DFT results

When MgAg2SnTe4 (I-42m) is calculated with GGA-PBEsol, the E_f is -0.26 eV/atom.
We ran GGA-PBEsol on S-site Te (TeS) (next to 1 Mo and 2 Nb) in a sheet of NbMoS2Se2 (1 in every 12 substituted) and found that its substitution energy E_sub is 1.15 eV.